Calculated properties

Formula; Space group; Theory; Formation energy from the elements [eV atom⁻¹]
LaPdIn; P-62m; DFT-PBE; -0.81